Simulation summary

[TASK] substitutional nitrogen (N_O) near the interface in an amorphous HfO2-on-InGa3Zn2O8 stack, both layers amorphous, mixed Ga/In coordination (2 Ga, 1 In), 2.3 Å inside a-InGa3Zn2O8 from interface 1 (remark: one site in one model; a metastable level in HSE06; includes a wider rearrangement of the stack; not converged with the cell's size; its depth differs with its charge; the same calculation in HSE06 missed its lab check): transition level above valence band of amorphous InGa3Zn2O8 (+4/+3) = 1.49 eV, transition level above valence band of amorphous InGa3Zn2O8 (+4/0) = 1.34 eV
[HSE06 hybrid DFT] O interstitial near the amorphous Al2O3/amorphous InGa3Zn2O8 interface, at a depth of 5.4 Å in amorphous Al2O3 from interface 1, bonded to 1 Al + 1 O for q = 0 and to 3 Al for q = -2 (remark: one site in one model; a metastable level; this method missed its lab check): transition level above valence band of amorphous InGa3Zn2O8 (0/-1) = 2.67 eV, transition level below conduction band of amorphous InGa3Zn2O8 (0/-1) = 0.19 eV, transition level above valence band of amorphous Al2O3 (0/-1) = 2.31 eV, transition level below conduction band of amorphous Al2O3 (0/-1) = 3.13 eV, transition level above valence band of amorphous InGa3Zn2O8 (-1/-2) = 1.28 eV, transition level below conduction band of amorphous InGa3Zn2O8 (-1/-2) = 1.58 eV